Calculations on Ca4Ge3Si (space group Pmm2, orthorhombic) with r²SCAN yield a calculated density of 3.46 g cm⁻³, a signed distance to the hull of all other phases (positive above) of 4 meV atom⁻¹, a crystal binding energy relative to isolated atoms of 3.80 eV per atom and a D(EF) of 0.35 per eV per atom.
Calculations on NbN (space group I41md) with r²SCAN yield a calculated Eg (direct) of 0.86 eV.